Task: estimate the r²SCAN result for the (10-10) surface of Hf3NbAl2 in P-3m1 (8.3 Å film).
Answer: surface energy 2.22 J/m2

Q: What does SevenNet-l3i5 (machine-learned potential) give for the (10-10) surface of hafnium aluminum arsenide (Hf6AlAs2) in P-62m, no. 189 (12.5 Å slab)?
A: The surface energy is 1.12 J/m2.

Task: estimate the HSE06 result for the (10-10) surface of SrAu2AgZn2 in P-3m1 (15.4 Å film) (remark: doubtful: it includes the strain energy of another functional's geometry).
Answer: surface energy 0.94 J/m2

Task: estimate the TM result for the (11-20) surface of Mg2Cd3Se3Te2 in R3m, no. 160 (8.8 Å slab) (remark: doubtful: it includes the strain energy of another functional's geometry).
Answer: surface energy 0.35 J/m2

Task: estimate the r2SCAN+rVV10 result for the (010) surface of V11Cr in Cmmm (12.5 Å film).
Answer: surface energy 2.97 J/m2

Task: estimate the vdW-DF3-opt2 result for the (010) surface of Zr2CoGa in P21/m (3.7 Å film) (remark: doubtful: it includes the strain energy of another functional's geometry).
Answer: surface energy 1.89 J/m2

Task: estimate the PBEsol result for the (001) surface of TaNb2Si6 in C222 (19.7 Å film).
Answer: surface energy 2.50 J/m2

Q: What does SG4 give for the (100) surface of Ca-Ni-Ga compound Ca2Ni2Ga3 in C2/m, no. 12 (8.9 Å slab) (remark: doubtful: it includes the strain energy of another functional's geometry)?
A: The surface energy is 1.14 J/m2.

Q: What does HSE06 give for the (10-10) surface of Y2SiSe in R-3m (3.5 Å film) (remark: doubtful: it includes the strain energy of another functional's geometry)?
A: The surface energy is 1.33 J/m2.

Task: estimate the AM05 result for the (100) surface of WRu3 in I4/mmm (5.7 Å film) (remark: doubtful: it includes the strain energy of another functional's geometry).
Answer: surface energy 3.69 J/m2

Q: What does HSE06 give for the (010) surface of yttrium niobium oxide (YNbO4) in P2/c, no. 13 (5.4 Å slab)?
A: The surface energy is 1.33 J/m2.

Task: estimate the PBEsol result for the (010) surface of La-Ag-Ga compound La3Ag2Ga4 in C2/m, no. 12 (9.2 Å slab).
Answer: surface energy 1.23 J/m2

Q: What does SG4 give for the (110) surface of Ta-Mo-Co compound Ta2MoCo in P4/mmm, no. 123 (8.9 Å slab) (remark: doubtful: it includes the strain energy of another functional's geometry)?
A: The surface energy is 2.76 J/m2.

Task: estimate the r²SCAN result for the (010) surface of Sr-Ni-Ag compound Sr3NiAg in C2/m, no. 12 (8.2 Å slab) (remark: doubtful: the cells may differ in a second way, such as a distortion that only some of them made, so their differences needn't come from the stated change).
Answer: surface energy 0.54 J/m2

Task: estimate the r2SCAN+SOC result for the (100) surface of Ag-Cu compound AgCu in P4/nmm, no. 129 (5.7 Å slab) (remark: doubtful: it includes the strain energy of another functional's geometry).
Answer: surface energy 1.34 J/m2

Q: What does PET-OMAD-S (machine-learned potential) give for the (001) surface of Hf-Ti-Bi compound HfTiBi in Pnma, no. 62 (9.1 Å slab)?
A: The surface energy is 1.32 J/m2.